Task: estimate the r²SCAN result for the (110) surface of K4CdSF4 (I4/mmm, #139).
Answer: surface energy γ 0.3 J m⁻²

Task: estimate the r²SCAN result for GdV (Cmcm, #63).
Answer: volume 24 Å³ per atom

Q: What does r²SCAN give for In2Al (P-3, #147)?
A: The ρ_calc is 6.19 g cm⁻³, the E_coh per atom is 2.76 eV per atom and the density of states at the Fermi energy is 0.43 per eV per atom.

Task: estimate the r²SCAN result for NbTcCo (Imma, #74).
Answer: ρ_calc 9.53 g cm⁻³, energy relative to competing phases 166 meV per atom, E_coh per atom 5.92 eV per atom and density of states at the Fermi energy 0.67 per eV per atom

Task: estimate the r²SCAN+U result for Ba2ZrMoO6 (P4/mmm, #123).
Answer: formation energy from the elements -3.1 eV per atom

Task: estimate the r²SCAN result for Fe8NiPt7 (P4/mmm, #123).
Answer: maximum local magnetic moment 3.28 μ_B, spontaneous magnetization 1.53 T, modulus of the electron spin polarization P(E_F) 55 % and lowest energy among non-FM spin configurations, referenced to FM 50 meV per magnetic atom

Task: estimate the r²SCAN result for ScPt (R-3m, #166).
Answer: net magnetization 0.0 μB per atom

Task: estimate the r²SCAN result for TaN2 (C2/m, #12).
Answer: ρ_calc 7.78 g cm⁻³, energy relative to competing phases 56 meV per atom and E_coh per atom 6.92 eV per atom

Task: estimate the r²SCAN result for Ge3MoN3 (P-3m1, #164).
Answer: formation energy from the elements -0.2 eV per atom

Task: estimate the r²SCAN result for Nb4B (Cmcm, #63).
Answer: ρ_calc 8.22 g cm⁻³, energy relative to competing phases 43 meV per atom, E_coh per atom 6.70 eV per atom and density of states at the Fermi energy 0.68 per eV per atom

Q: What does r²SCAN give for GaCr2VN2 (P-6m2, #187)?
A: The volume is 11 Å³ per atom.

Task: estimate the HSE06 result for AuHfTiO5 (Pbcn, #60).
Answer: calculated smallest direct gap 2.79 eV and ρ_calc 8.25 g cm⁻³

Task: estimate the r²SCAN result for BaTa3Zn5 (P-6m2, #187).
Answer: ρ_calc 9.08 g cm⁻³, energy relative to competing phases 261 meV per atom, E_coh per atom 3.61 eV per atom and density of states at the Fermi energy 0.50 per eV per atom

Q: What does r²SCAN give for TaVWCrAgAl (P4/nmm, #129)?
A: The formation energy from the elements is 0.0 eV per atom.

Task: estimate the r²SCAN+rVV10 result for YSbSe4 (P21/m).
Answer: formation energy from the elements -1.0 eV per atom

Task: estimate the r²SCAN+U result for Co2InAlO6 (P21/c).
Answer: ρ_calc 6.32 g cm⁻³ and energy relative to competing phases 56 meV per atom

Q: What does r²SCAN+rVV10 give for Cs7Pb7O9(BO3) (R3, #146)?
A: The calculated bandgap energy is 2.2 eV.

Q: What does r²SCAN give for K5BaNb6O18 (P4/mmm, #123)?
A: The shear elastic modulus is 109 GPa and the elastic modulus (E) is 273 GPa.

Q: What does r²SCAN give for the (013) surface of VCo3Pd2 (Pmmm, #47)?
A: The E_vac − E_F is 4.7 eV.

Task: estimate the r²SCAN result for PdGeO4 (P21/c).
Answer: shear elastic modulus 124 GPa and elastic modulus (E) 314 GPa

Q: What does r²SCAN give for TiMo3B8 (P2_1/m, #11)?
A: The shear elastic modulus is 227 GPa and the elastic modulus (E) is 544 GPa.

Task: estimate the r²SCAN result for SrCa3Ni2Ir2O12 (Pnn2).
Answer: energy lowering from the most stable collinear to a non-collinear spin structure 0.0 meV per magnetic atom, energy lowering due to spin noncollinearity with the structure frozen 0.0 meV per magnetic atom, stabilisation energy of non-coplanar magnetic order with respect to the lowest-energy planar or collinear order 0.0 meV per magnetic atom, energy gain of the lowest magnetic state found (collinear or noncollinear) over the trial's own order 0.0 meV per magnetic atom, resultant moment per magnetic site with spin orientations relaxed 0.00 μ_B and magnetisation μ₀M with spins free to rotate 0.00 T

Task: estimate the r²SCAN result for Cu2NiIn (R3m, #160).
Answer: formation energy from the elements 0.0 eV per atom

Q: What does r²SCAN+U give for CoPdTiO6 (P312)?
A: The ρ_calc is 5.84 g cm⁻³.

Q: What does r²SCAN+rVV10 give for CoMnSe3 (Pmn2_1, #31)?
A: The formation energy from the elements is -0.5 eV per atom.

Task: estimate the r²SCAN result for MoGa2As4 (I-4, #82).
Answer: formation energy from the elements 0.1 eV per atom

Q: What does HSE06 give for LaTaTcO6 (P1, #1)?
A: The calculated bandgap energy is 1.9 eV.

Task: estimate the r²SCAN+rVV10 result for Ir2AsP3 (P2_1, #4).
Answer: gravimetric O2 uptake in the first step 10.9 %

Task: estimate the r²SCAN+U result for SrLaFeMoO6 (P-42c, #112).
Answer: calculated bandgap energy 0.7 eV

Task: estimate the r²SCAN+rVV10 result for InSnBSe5 (R3m).
Answer: calculated smallest direct gap 0.09 eV

Q: What does r²SCAN+rVV10 give for MgGe2Bi2 (P1, #1)?
A: The volume is 28 Å³ per atom.

Task: estimate the r²SCAN result for Co2Ni (P-3m1).
Answer: net magnetization 1.5 μB per atom